{"compound": "(100) monoclinic V3PtN surface", "space_group": "No. 12", "system": "film thickness 13.2 Å", "method": "r²SCAN+SOC", "density of states N(E) averaged over approximately EF ± 0.2 eV [states/eV per atom]": 0.816}
{"compound": "Nb3Ge2", "space_group": "P4/mbm", "system": "(100) surface, 3.4 Å film", "method": "r2SCAN", "density of states N(E) averaged over approximately EF ± 0.2 eV [states/eV per atom]": 0.949}
{"compound": "Co4Pd", "space_group": "R-3m", "system": "(10-11) surface, 4.4 Å film", "method": "HSE06", "remark": "doubtful: the cells may be in different spin or electronic states, so their differences needn't come from the stated change", "density of states N(E) averaged over approximately EF ± 0.2 eV [states/eV per atom]": 0.277, "spin polarisation near the Fermi level [%]": -19.09, "highest spin magnetic moment among all atomic sites [Bohr magnetons]": 2.311}
{"compound": "TiVRuSn", "space_group": "F-43m", "system": "(110) surface, 8.9 Å film", "method": "PBEsol", "density of states N(E) averaged over approximately EF ± 0.2 eV [states/eV per atom]": 0.861, "spin polarisation near the Fermi level [%]": 28.74, "highest spin magnetic moment among all atomic sites [Bohr magnetons]": 2.269}
{"compound": "NiAu2Zn", "system": "slab cut parallel to the (110) plane, thickness ~8 Å, Cu replacing the outermost Au atoms", "method": "PBEsol", "density of states N(E) averaged over approximately EF ± 0.2 eV [states/eV per atom]": 0.610}
{"compound": "monoclinic Co4Al5Si", "space_group": "No. 12", "method": "PBEsol", "density of states N(E) averaged over approximately EF ± 0.2 eV [states/eV per atom]": 0.570, "Voigt–Reuss–Hill shear modulus [GPa]": 85.68, "polycrystalline Young's modulus (Hill) [GPa]": 217.9, "isotropic Poisson ratio (VRH)": 0.271, "vL (polycrystal) [km s⁻¹]": 7.312, "transverse sound velocity vt of the polycrystalline aggregate [km s⁻¹]": 4.096}
{"compound": "La2ScGe2", "space_group": "P4/mbm", "method": "PBEsol", "density of states N(E) averaged over approximately EF ± 0.2 eV [states/eV per atom]": 0.834}
{"compound": "(001) orthorhombic ZrCoGe surface", "space_group": "No. 62", "system": "film thickness 7.1 Å", "method": "SOGGA", "density of states N(E) averaged over approximately EF ± 0.2 eV [states/eV per atom]": 1.090}
{"compound": "(001) orthorhombic NpSi surface", "space_group": "No. 63", "system": "film thickness 17.0 Å", "method": "PBEsol+SOC", "density of states N(E) averaged over approximately EF ± 0.2 eV [states/eV per atom]": 2.231}
{"compound": "(001) monoclinic TaPd3 surface", "space_group": "No. 11", "system": "film thickness 9.0 Å", "method": "r²SCAN+SOC", "density of states N(E) averaged over approximately EF ± 0.2 eV [states/eV per atom]": 0.674}
{"compound": "Nb2WMo2S10", "space_group": "Cm", "system": "sheet, 1 layer", "method": "r²SCAN+D3(BJ)-ATM", "density of states N(E) averaged over approximately EF ± 0.2 eV [states/eV per atom]": 0.322}
{"compound": "(110) tetragonal Nb2Ru3Al surface", "space_group": "No. 123", "system": "film thickness 4.4 Å", "method": "r²SCAN+D3(BJ)+SOC", "density of states N(E) averaged over approximately EF ± 0.2 eV [states/eV per atom]": 0.790}